{"formula": "baddeleyite-type HfO2", "case": "In incorporated on the Hf sublattice next to Ta incorporated on the Hf sublattice, defect charge +1, electron spin 1/2, point symmetry ~C1", "xc": "DD-PBE0 on HSE06 geometries", "total net spin on hafnium atoms [electrons]": -0.03, "total net spin on indium atoms [electrons]": 0.00, "total net spin on oxygen atoms [electrons]": 1.03, "total net spin on tantalum atoms [electrons]": 0.00}
{"formula": "ordered Hf0.5Zr0.5O2", "sg": "No. 7", "case": "Rh incorporated on the Hf sublattice, polar orthorhombic phase, Hf and Zr on alternating (001) planes, +1 charge state, spin S = 1, ≈C1 symmetry", "xc": "r²SCAN on HSE06 geometries", "total net spin on hafnium atoms [electrons]": 0.00, "total net spin on oxygen atoms [electrons]": 0.93, "total net spin on rhodium atoms [electrons]": 1.05, "total net spin on zirconium atoms [electrons]": 0.01}